We ran RPBE-D3//r²SCAN+rVV10 on O2 on α-SiO2(0001) (quartz) with 9.7 F/nm² (non-dissociative adsorption, θ = 0.70 nm⁻²) (remark: not checked against measurements) and found that its E_ads (negative for stable adsorption) is -0.08 eV. We ran r²SCAN on r²SCAN+rVV10 geometries on an N atom (in C6H17HfN2O; bonded to 2 C and Hf; one of 2 alike) of the adsorbed product of the step O-Hf(NEtMe)3* + H2O → O-Hf(NEtMe)2(OH)* + HNEtMe (earlier: Hf(NEtMe)4 binds at O-H and loses NEtMe as HNEtMe) on HfO2 (amorphous, 6.7 surface OH per nm²) (adsorbate coverage of 0.84 per nm²) (remark: one small patch, and a learned potential made the glass; the product may have lower forms) and found that its N Bader charge (ground state) is -1.30 e, its final-state Bader charge of N, including the core-hole charge is -1.21 e, its gain in QTAIM electron population of the adsorbate due to the core hole (exaggerates the charge transfer) is 0.16 and its spread of the N 1s initial-state shifts across like atoms (highest minus lowest) is 0.26 eV.